Computed values

hybrid DFT (HSE06) predicts that a neutral C antisite on the N site (next to 6 Ti) in Ti2Cr2CN3 (space group R-3m, rhombohedral) (32-atom cell, chemical potentials of the pure elements) (remark: doubtful: it includes the strain energy of another functional's geometry) has an E_f of 1.39 eV.

HISS+SOC gives BaMgS2 (space group Pnma, orthorhombic) a theoretical band gap of 3.77 eV.